Computed values

PF3 adsorbed on Mo(110) precovered with 6.8 O per nm², 1.75 nm² cell
functional: rev-vdW-DF2
d_min(P–Mo), adsorbate P to surface Mo: 2.37 angstrom
largest F-P bond length inside the adsorbate: 1.59 angstrom

PH2 adsorbed on Mo/N-terminated β-Mo2N(001)
functional: rev-vdW-DF2
remark: some starts fell apart, so it may be short-lived
d_min(P–Mo), adsorbate P to surface Mo: 2.50 angstrom
intra-adsorbate P–H bond length: 1.43 angstrom